First-principles data

* Mg4 O3 S1 (Pm-3m): PBE+D3(BJ) (remark: doubtful: the cell and its end members may not have kept one structure) MgO–MgS mixing energy (Fm-3m endmembers as reference) 330.7 meV per atom
* Mg2 O1 S1 (P4/mmm): PBE+D3(BJ) (remark: doubtful: the cell and its end members may not have kept one structure) MgO–MgS mixing energy (Fm-3m endmembers as reference) 367.9 meV per atom